Calculated properties

Nb5VN3 [Cm, No. 8], +1.5% biaxial strain in the (001) plane
functional: DFT-PBE
DOS within ~0.2 eV of E_F: 0.475 states/eV per atom
strain energy per atom: 7.500 meV atom⁻¹
average in-plane stress (σ_xx + σ_yy)/2 (tensile > 0): 6.093 GPa

Cd4SnGeSi2N8 [P1, No. 1]
functional: PET-OMAD-S (machine-learned potential)
shear modulus (VRH average): 68.77 GPa
polycrystalline Young's modulus (Hill): 179.8 GPa
ν_VRH: 0.307
longitudinal wave velocity of the polycrystalline aggregate: 6.180 km/s
v_t (polycrystal): 3.260 km/s
Θ_D (elastic): 461.7 K